Simulation summary

rhombohedral ZnMnCl4 in R-3m, rhombohedral by r2SCAN+U+rVV10 => ρ_calc 3.32 g/cm^3, formation energy ΔEcp relative to the most competing phases 14 meV atom⁻¹
wurtzite GaAs by r2SCAN+rVV10 => ρ_calc 5.34 g/cm^3, formation energy ΔEcp relative to the most competing phases 12 meV atom⁻¹, cohesion energy 3.48 eV/atom; vs lab value: GaAs (F-43m): cohesive energy 651 kJ/mol (298 K, from formation enthalpies); GaAs (cubic, F-43m): density 5.32 g/cm³ (298 K)
tetragonal PrCr2Si2C in P4/mmm, tetragonal by DFT (r2SCAN) => ρ_calc 5.89 g/cm^3, formation energy ΔEcp relative to the most competing phases 34 meV atom⁻¹, DOS at EF 0.43 per eV per atom
calcite-type ScBO3 by DFT (r2SCAN) => ρ_calc 3.44 g/cm^3, formation energy ΔEcp relative to the most competing phases -18 meV atom⁻¹, cohesion energy 7.02 eV/atom; vs lab value: density 3.45 g/cm³ (calcite type)
orthorhombic SnSb2O5 in Pnma, orthorhombic by r2SCAN+rVV10 => ρ_calc 6.02 g/cm^3, formation energy ΔEcp relative to the most competing phases 190 meV atom⁻¹, cohesion energy 4.36 eV/atom
La2MnTiO6 in P21/c by r2SCAN+U => ρ_calc 6.19 g/cm^3, formation energy ΔEcp relative to the most competing phases -24 meV atom⁻¹
Sr2ZnSbP in Cmc21 by DFT (r2SCAN) => ρ_calc 4.47 g/cm^3, formation energy ΔEcp relative to the most competing phases -6 meV atom⁻¹, cohesion energy 3.27 eV/atom
cubic Ca3Rh4Ga4 in I-43m, cubic by DFT (r2SCAN) => ρ_calc 6.15 g/cm^3, formation energy ΔEcp relative to the most competing phases 31 meV atom⁻¹, cohesion energy 4.31 eV/atom, DOS at EF 0.32 per eV per atom
triclinic Lu3CuO6 in P-1, triclinic by r2SCAN+U => ρ_calc 9.32 g/cm^3, formation energy ΔEcp relative to the most competing phases 34 meV atom⁻¹
tetragonal ZnCN2 in I-42d, tetragonal by r2SCAN+rVV10 => ρ_calc 3.42 g/cm^3, formation energy ΔEcp relative to the most competing phases -122 meV atom⁻¹, cohesion energy 4.90 eV/atom
rhombohedral Sn2Te3 in R-3m, rhombohedral by HSE06+D3 => ρ_calc 7.00 g/cm^3, formation energy ΔEcp relative to the most competing phases 5 meV atom⁻¹
cubic Mn3Cr2Ge3O12 in Ia-3d, cubic by r2SCAN+U => ρ_calc 5.16 g/cm^3, formation energy ΔEcp relative to the most competing phases 10 meV atom⁻¹; vs lab value: density 5.197 g/cm³ (garnet, X-ray density)
B-Ta2O5 by DFT (r2SCAN) => ρ_calc 8.75 g/cm^3, formation energy ΔEcp relative to the most competing phases -112 meV atom⁻¹, cohesion energy 7.39 eV/atom; vs lab value: Ta2O5 (phase not stated): density 8.2 g/cm³ (printed as specific gravity), cohesive energy 7.16 eV per atom (atomization enthalpy at 298 K, from measured heats, thermochemical cycle)
orthorhombic Sc2TiO5 in Cmcm, orthorhombic by r2SCAN+U => ρ_calc 3.61 g/cm^3, formation energy ΔEcp relative to the most competing phases 7 meV atom⁻¹
orthorhombic Gd2HfO5 in Cmcm, orthorhombic by DFT (r2SCAN) => ρ_calc 7.43 g/cm^3, formation energy ΔEcp relative to the most competing phases 55 meV atom⁻¹, cohesion energy 7.31 eV/atom
orthorhombic SrSn2O3 in Pcca, orthorhombic by r2SCAN+rVV10 => ρ_calc 4.59 g/cm^3, formation energy ΔEcp relative to the most competing phases 133 meV atom⁻¹, cohesion energy 4.87 eV/atom